Calculated properties

the gas-phase reaction Zr(CH2Ph)Cl3 → ZrCl3 + CH2Ph by PBE0-D3(BJ) → length of the Zr-C bond to the dissociating ligand before dissociation 2.240 Å, cumulative Wiberg-Mayer bond order of the leaving ligand to the remaining fragment 0.72, relaxed force constant of the bond that breaks 147 N/m, net charge on the dissociating ligand in the undissociated reactant from Bader analysis -0.40 e, non-ZPE-corrected dissociation energy to fragments in their unrelaxed geometries 322 kJ mol⁻¹
the gas-phase reaction Zr(iPr)4 → Zr(iPr)3 + iPr by PBE0-D3(BJ) → length of the Zr-C bond to the dissociating ligand before dissociation 2.233 Å, cumulative Wiberg-Mayer bond order of the leaving ligand to the remaining fragment 0.81, relaxed force constant of the bond that breaks 171 N/m, net charge on the dissociating ligand in the undissociated reactant from Bader analysis -0.54 e, non-ZPE-corrected dissociation energy to fragments in their unrelaxed geometries 322 kJ mol⁻¹
gas-phase reaction ZrPh(NMe2)3 → Zr(NMe2)3 + Ph by PBE0-D3(BJ) → length of the Zr-C bond to the dissociating ligand before dissociation 2.270 Å, cumulative Wiberg-Mayer bond order of the leaving ligand to the remaining fragment 0.73, relaxed force constant of the bond that breaks 170 N/m, net charge on the dissociating ligand in the undissociated reactant from Bader analysis -0.63 e, non-ZPE-corrected dissociation energy to fragments in their unrelaxed geometries 381 kJ mol⁻¹